First-principles data

TaNb2Mo5(100) (space group #139), t_film = 11.2 Å by r²SCAN -> theoretical bandgap energy 0.00 eV